{"compound": "an antiparallel bilayer of PtSe2 sliding from AbC AcB to AbC BaC stacking", "system": "at +4% biaxial strain, sites lettered from the bottom, anions in capitals", "method": "r²SCAN+rVV10", "remark": "not checked against measurements", "fixed lattice constant (a = (1 + ε)a_monolayer at the applied strain ε) [Å]": 3.835, "change in the electrostatic potential offset (upper vacuum plateau minus lower) [mV]": -165.2, "out-of-plane 2D switchable polarisation (magnitude of ΔP_z/2) [pC/m]": 0.731, "binding energy per area between adjacent layers [meV Å⁻²]": 21.37, "energy barrier for interlayer sliding [meV per unit cell]": 31.25, "activation energy per unit area for layer sliding [meV Å⁻²]": 2.454}
{"compound": "WSe2 (4 ML, layer sequence AbA BcB AbA BcB)", "system": "atomic planes listed from the bottom, A/B/C for anions and a/b/c for cations", "method": "DFT-LDA", "remark": "not checked against measurements", "lattice constant a (taken from the isolated layer and kept fixed) [Å]": 3.252, "potential step (top vacuum minus bottom vacuum) [mV]": -67.3, "out-of-plane dipole moment per unit area P_2D (positive upward) [pC/m]": -0.596}
{"compound": "antiparallel bilayer of GaS sliding from AbbA BaaB to AbbA CbbC stacking", "system": "atomic planes listed from the bottom, A/B/C for anions and a/b/c for cations", "method": "r²SCAN+rVV10", "lattice constant a (taken from the isolated layer and kept fixed) [Å]": 3.576}
{"compound": "3-layer stack of GaSe in AbbA BaaB AbbA stacking", "system": "atomic planes listed from the bottom, A/B/C for anions and a/b/c for cations", "method": "r²SCAN+rVV10", "lattice constant a (taken from the isolated layer and kept fixed) [Å]": 3.751}
{"compound": "5-layer stack of BN in Ab Ba Ab Ba Ab stacking", "system": "atomic planes listed from the bottom, A/B/C for anions and a/b/c for cations", "method": "DFT-LDA", "remark": "not checked against measurements", "lattice constant a (taken from the isolated layer and kept fixed) [Å]": 2.489, "potential step (top vacuum minus bottom vacuum) [mV]": 0.0, "out-of-plane dipole moment per unit area P_2D (positive upward) [pC/m]": 0.000}
{"compound": "stack of two antiparallel SnSe2 monolayers slipping from the AbC AcB to the AbC BaC stacking sequence", "system": "at 2 GPa vertical pressure, sites listed from the bottom up, capitals for anions", "method": "rev-vdW-DF2", "remark": "not checked against measurements", "lattice constant a (taken from the isolated layer and kept fixed) [Å]": 3.838, "change in the electrostatic potential offset (upper vacuum plateau minus lower) [mV]": -90.2, "out-of-plane 2D switchable polarisation (magnitude of ΔP_z/2) [pC/m]": 0.399, "C11 (2D, monolayer) [N/m]": 62.0, "C12 (2D, monolayer) [N/m]": 14.7}
{"compound": "WS2/MoS2/WS2 trilayer with AbA BcB CbC stacking (bottom to top)", "system": "stacking sequence read from the bottom up, capital letters denote anions, lattice-matched by strain", "method": "optB86b-vdW", "remark": "not checked against measurements", "in-plane lattice constant [Å]": 3.166, "binding energy per interface between layers [meV Å⁻²]": 25.27, "potential step (top vacuum minus bottom vacuum) [mV]": -59.7, "out-of-plane dipole moment per unit area P_2D (positive upward) [pC/m]": -0.529}
{"compound": "R-type (parallel) bilayer InSe sliding from the AbbA BccB state to the AbbA CaaC state", "system": "biaxially strained by +4%, stacking written from the bottom layer up, anion sites capitalized", "method": "rev-vdW-DF2", "remark": "not checked against measurements", "fixed lattice constant (a = (1 + ε)a_monolayer at the applied strain ε) [Å]": 4.196, "change in the electrostatic potential offset (upper vacuum plateau minus lower) [mV]": -46.5, "out-of-plane 2D switchable polarisation (magnitude of ΔP_z/2) [pC/m]": 0.206, "C11 (2D, monolayer) [N/m]": 39.4, "C12 (2D, monolayer) [N/m]": 7.1}
{"compound": "AbA/CaC/AbA/BaB-stacked 4-layer MoSe2", "system": "atomic planes listed from the bottom, A/B/C for anions and a/b/c for cations", "method": "r²SCAN+rVV10", "lattice constant a (taken from the isolated layer and kept fixed) [Å]": 3.302}
{"compound": "monolayer of PtSe2 sliding over an identically oriented HfS2 monolayer from the AbC AbC to the AbC BcA arrangement", "system": "stacking sequence read from the bottom up, capital letters denote anions, lattice-matched by strain", "method": "rev-vdW-DF2", "remark": "not checked against measurements", "in-plane lattice constant [Å]": 3.663, "change in the electrostatic potential offset (upper vacuum plateau minus lower) [mV]": 71.7, "out-of-plane 2D switchable polarisation (magnitude of ΔP_z/2) [pC/m]": 0.317}
{"compound": "AbA-BcB-AbA-stacked WSe2/MoSe2/WSe2 heterotrilayer", "system": "stacking sequence read from the bottom up, capital letters denote anions, lattice-matched by strain", "method": "r²SCAN+rVV10", "remark": "not checked against measurements", "in-plane lattice constant [Å]": 3.303, "biaxial strain ε applied to the WSe2 layer [%]": -0.01, "biaxial strain ε applied to the MoSe2 layer [%]": 0.02, "binding energy per interface between layers [meV Å⁻²]": 21.70, "potential step (top vacuum minus bottom vacuum) [mV]": 0.0, "out-of-plane dipole moment per unit area P_2D (positive upward) [pC/m]": 0.000}
{"compound": "stack of two antiparallel HfSe2 monolayers slipping from the AbC AcB to the AbC BaC stacking sequence", "system": "biaxially strained by -2%, stacking written from the bottom layer up, anion sites capitalized", "method": "r²SCAN+rVV10", "remark": "not checked against measurements", "fixed lattice constant (a = (1 + ε)a_monolayer at the applied strain ε) [Å]": 3.673, "change in the electrostatic potential offset (upper vacuum plateau minus lower) [mV]": -142.1, "out-of-plane 2D switchable polarisation (magnitude of ΔP_z/2) [pC/m]": 0.629, "binding energy per area between adjacent layers [meV Å⁻²]": 17.39, "energy barrier for interlayer sliding [meV per unit cell]": 12.56, "activation energy per unit area for layer sliding [meV Å⁻²]": 1.075}
{"compound": "bilayer of MoSSe (Se-Mo-S from the bottom) on WSe2 sliding from AbA BaB to AbA CbC stacking", "system": "stacking sequence read from the bottom up, capital letters denote anions, lattice-matched by strain", "method": "r²SCAN+rVV10", "remark": "not checked against measurements", "in-plane lattice constant [Å]": 3.269, "biaxial strain ε applied to the WSe2 layer [%]": -1.04, "biaxial strain of the MoSSe (Se-Mo-S from the bottom) layer [%]": 1.03, "magnitude of the electrostatic potential step across a lone MoSSe layer on this lattice [V]": 0.732, "change in the electrostatic potential offset (upper vacuum plateau minus lower) [mV]": 9.3, "out-of-plane 2D switchable polarisation (magnitude of ΔP_z/2) [pC/m]": 0.041}
{"compound": "antiparallel bilayer of CdBr2 on InSe sliding from AbbA BaC to AbbA CbA stacking", "system": "stacking sequence read from the bottom up, capital letters denote anions, lattice-matched by strain", "method": "optB86b-vdW", "remark": "not checked against measurements", "in-plane lattice constant [Å]": 4.002, "change in the electrostatic potential offset (upper vacuum plateau minus lower) [mV]": 15.0, "out-of-plane 2D switchable polarisation (magnitude of ΔP_z/2) [pC/m]": 0.066}
{"compound": "monolayer of SnS2 sliding over an identically oriented ZrS2 monolayer from the AbC AbC to the AbC BcA arrangement", "system": "stacking sequence read from the bottom up, capital letters denote anions, lattice-matched by strain", "method": "r²SCAN+rVV10", "remark": "not checked against measurements", "in-plane lattice constant [Å]": 3.666, "biaxial strain ε applied to the ZrS2 layer [%]": -0.30, "biaxial strain ε applied to the SnS2 layer [%]": 0.29, "change in the electrostatic potential offset (upper vacuum plateau minus lower) [mV]": -31.8, "out-of-plane 2D switchable polarisation (magnitude of ΔP_z/2) [pC/m]": 0.141, "interlayer binding energy (in AbC AbC stacking) [meV/Å²]": 16.36}
{"compound": "a 3-layer stack of WSi2N4 in AbBcBbA BaAcAaB AbBcBbA stacking", "system": "sites lettered from the bottom, anions in capitals", "method": "optB86b-vdW", "remark": "not checked against measurements", "lattice constant a (taken from the isolated layer and kept fixed) [Å]": 2.908, "binding energy per interface between layers [meV Å⁻²]": 30.07, "potential step (top vacuum minus bottom vacuum) [mV]": 0.0, "out-of-plane dipole moment per unit area P_2D (positive upward) [pC/m]": 0.000}
{"compound": "stack of α-In2Se3-type In2S3 (fourfold side down), α-In2Se3-type In2S3 (fourfold side down) and α-In2Se3-type In2S3 (fourfold side up) (bottom to top) in AbBcA BaAcB AcBbA stacking", "system": "atomic planes listed from the bottom, A/B/C for anions and a/b/c for cations", "method": "r²SCAN+rVV10", "remark": "not checked against measurements", "lattice constant a (taken from the isolated layer and kept fixed) [Å]": 3.868, "magnitude of the electrostatic potential step across a lone α-In2Se3-type In2S3 layer on this lattice [V]": 1.64}
{"compound": "bilayer of PtSSe (S-Pt-Se from the bottom) on H-MoTe2 sliding from AbA BcA to AbA CaB stacking", "system": "stacking sequence read from the bottom up, capital letters denote anions, lattice-matched by strain", "method": "optB86b-vdW", "remark": "not checked against measurements", "in-plane lattice constant [Å]": 3.569, "change in the electrostatic potential offset (upper vacuum plateau minus lower) [mV]": 186.4, "out-of-plane 2D switchable polarisation (magnitude of ΔP_z/2) [pC/m]": 0.825}
{"compound": "parallel-oriented MoS2 bilayer during a lateral shift of its top layer from AbA BcB to AbA CaC stacking", "system": "at 1 GPa vertical pressure, sites listed from the bottom up, capitals for anions", "method": "rev-vdW-DF2", "remark": "not checked against measurements", "lattice constant a (taken from the isolated layer and kept fixed) [Å]": 3.163, "change in the electrostatic potential offset (upper vacuum plateau minus lower) [mV]": 155.6, "out-of-plane 2D switchable polarisation (magnitude of ΔP_z/2) [pC/m]": 0.689, "C11 (2D, monolayer) [N/m]": 137.9, "C12 (2D, monolayer) [N/m]": 32.2}
{"compound": "a bilayer of α-In2Se3-type Ga2Se3 (fourfold side up) on α-In2Se3-type Ga2Se3 (fourfold side down) sliding from AbBcA BcAaB to AbBcA CaBbC stacking", "system": "sites lettered from the bottom, anions in capitals", "method": "DFT-LDA", "remark": "not checked against measurements", "lattice constant a (taken from the isolated layer and kept fixed) [Å]": 3.736, "peak interlayer shear stress (out of AbBcA BcAaB stacking) [MPa]": 462}
{"compound": "5-layer stack of WS2 in AbA BcB CbC AcA CbC stacking", "system": "atomic planes listed from the bottom, A/B/C for anions and a/b/c for cations", "method": "rev-vdW-DF2", "remark": "not checked against measurements", "lattice constant a (taken from the isolated layer and kept fixed) [Å]": 3.170, "binding energy per interface between layers [meV Å⁻²]": 22.63, "potential step (top vacuum minus bottom vacuum) [mV]": -61.0, "out-of-plane dipole moment per unit area P_2D (positive upward) [pC/m]": -0.540}
{"compound": "two-dimensional α-type In2Se3 monolayer", "system": "relaxed from an initially polar configuration at a biaxial strain of -1%, lower cations in fourfold and upper cations in sixfold coordination", "method": "DFT-LDA", "remark": "not checked against measurements; another form is lower than the polar one", "in-plane lattice constant [Å]": 3.944, "separation of the two outermost atomic planes [Å]": 6.75, "height of the middle anion above the metals' mean [Å]": 0.419, "out-of-plane dipole moment per unit area P_2D (positive upward) [pC/m]": -11.27, "electrostatic potential offset of the upper vacuum from the lower vacuum [V]": -1.273, "mean in-plane 2D stress (positive if tensile) [N/m]": -1.05}
{"compound": "stack of two antiparallel HfS2 monolayers slipping from the AbC AcB to the AbC BaC stacking sequence", "system": "biaxially strained by -2%, stacking written from the bottom layer up, anion sites capitalized", "method": "r²SCAN+rVV10", "remark": "not checked against measurements", "fixed lattice constant (a = (1 + ε)a_monolayer at the applied strain ε) [Å]": 3.555, "change in the electrostatic potential offset (upper vacuum plateau minus lower) [mV]": -97.1, "out-of-plane 2D switchable polarisation (magnitude of ΔP_z/2) [pC/m]": 0.430, "binding energy per area between adjacent layers [meV Å⁻²]": 17.06, "energy barrier for interlayer sliding [meV per unit cell]": 11.32, "activation energy per unit area for layer sliding [meV Å⁻²]": 1.034}
{"compound": "stack of two antiparallel ZrSe2 monolayers slipping from the AbC AcB to the AbC BaC stacking sequence", "system": "biaxially strained by +4%, stacking written from the bottom layer up, anion sites capitalized", "method": "optB86b-vdW", "remark": "not checked against measurements", "fixed lattice constant (a = (1 + ε)a_monolayer at the applied strain ε) [Å]": 3.914, "change in the electrostatic potential offset (upper vacuum plateau minus lower) [mV]": -94.6, "out-of-plane 2D switchable polarisation (magnitude of ΔP_z/2) [pC/m]": 0.419, "C11 (2D, monolayer) [N/m]": 52.7, "C12 (2D, monolayer) [N/m]": 5.8}
{"compound": "4-layer stack of H-MoTe2 in AbA BcB CbC BcB stacking", "system": "atomic planes listed from the bottom, A/B/C for anions and a/b/c for cations", "method": "optB86b-vdW", "remark": "not checked against measurements", "lattice constant a (taken from the isolated layer and kept fixed) [Å]": 3.518, "binding energy per interface between layers [meV Å⁻²]": 25.73, "potential step (top vacuum minus bottom vacuum) [mV]": -57.2, "out-of-plane dipole moment per unit area P_2D (positive upward) [pC/m]": -0.506}
{"compound": "0°-twist heterobilayer with ZrSe2 above GaSe shifted laterally from AbbA BcA to AbbA CaB stacking", "system": "stacking sequence read from the bottom up, capital letters denote anions, lattice-matched by strain", "method": "r²SCAN+rVV10", "remark": "not checked against measurements", "in-plane lattice constant [Å]": 3.769, "biaxial strain ε applied to the GaSe layer [%]": 0.49, "biaxial strain ε applied to the ZrSe2 layer [%]": -0.59, "change in the electrostatic potential offset (upper vacuum plateau minus lower) [mV]": 92.3, "out-of-plane 2D switchable polarisation (magnitude of ΔP_z/2) [pC/m]": 0.409, "interlayer binding energy (in AbbA BcA stacking) [meV/Å²]": 16.38}
{"compound": "0°-twist heterobilayer with ZrS2 above GaSe shifted laterally from AbbA BcA to AbbA CaB stacking", "system": "stacking sequence read from the bottom up, capital letters denote anions, lattice-matched by strain", "method": "rev-vdW-DF2", "remark": "not checked against measurements", "in-plane lattice constant [Å]": 3.720, "change in the electrostatic potential offset (upper vacuum plateau minus lower) [mV]": 68.5, "out-of-plane 2D switchable polarisation (magnitude of ΔP_z/2) [pC/m]": 0.303}
{"compound": "bilayer of WSSe (Se-W-S from the bottom) on WSSe (S-W-Se from the bottom) sliding from AbA BaB to AbA CbC stacking", "system": "atomic planes listed from the bottom, A/B/C for anions and a/b/c for cations", "method": "rev-vdW-DF2", "remark": "not checked against measurements", "lattice constant a (taken from the isolated layer and kept fixed) [Å]": 3.234}
{"compound": "bilayer of WSSe (S-W-Se from the bottom) on MoSSe (S-Mo-Se from the bottom) sliding from AbA BaB to AbA CbC stacking", "system": "stacking sequence read from the bottom up, capital letters denote anions, lattice-matched by strain", "method": "DFT-LDA", "remark": "not checked against measurements", "in-plane lattice constant [Å]": 3.186, "change in the electrostatic potential offset (upper vacuum plateau minus lower) [mV]": -20.5, "out-of-plane 2D switchable polarisation (magnitude of ΔP_z/2) [pC/m]": 0.091, "E_barrier for sliding from AbA BaB [meV per unit cell]": 33.84, "interlayer sliding barrier per unit area starting from the AbA BaB configuration [meV Å⁻²]": 3.849, "activation energy for interlayer sliding from AbA CbC stacking [meV per unit cell]": 2.72}
{"compound": "stack of two antiparallel SnS2 monolayers slipping from the AbC AcB to the AbC BaC stacking sequence", "system": "at 8 GPa vertical pressure, sites listed from the bottom up, capitals for anions", "method": "rev-vdW-DF2", "remark": "not checked against measurements", "lattice constant a (taken from the isolated layer and kept fixed) [Å]": 3.676, "change in the electrostatic potential offset (upper vacuum plateau minus lower) [mV]": -195.5, "out-of-plane 2D switchable polarisation (magnitude of ΔP_z/2) [pC/m]": 0.866, "C11 (2D, monolayer) [N/m]": 72.2, "C12 (2D, monolayer) [N/m]": 17.1}